r2SCAN, against HSE06's band edges predicts that the point defect H_i in chalcopyrite BeSnAs2 [I-42d, tetragonal] has an EC − ED of 0.41 eV, an acceptor ionization energy of 0.92 eV, a min(ET − EV, EC − ET) for the deepest defect level of 0.41 eV and a H⁺ interstitial formation energy at the top of the valence band (chemical potential from H2 gas) of 1.31 eV.